First-principles data

Hf$_3$S$_5$Te in P31m, neutral Va$_\text{Te}$, 54-atom cell by DD-RSH-CAM -> calculated widest gap near the Fermi level 1.227 eV
zinc-blende BeSe in F-43m by B3LYP -> calculated widest gap near the Fermi level 4.139 eV, calculated gap between filled and empty levels 4.139 eV [measured: band gap = 4.2 eV]
davemaoite (monocalcium silicate) in Pm$\bar{3}$m, Co$_\text{Ca}$, 12.5% Co by DD-RSH-CAM (remark: doubtful: the cell's symmetry or starting geometry may have kept it from a lower structure) -> calculated widest gap near the Fermi level 7.730 eV, calculated gap between filled and empty levels 7.730 eV, largest spin moment on one atom 2.902 μB
TaVO5 in Pnma by mBEEF -> calculated widest gap near the Fermi level 2.480 eV, calculated gap between filled and empty levels 2.480 eV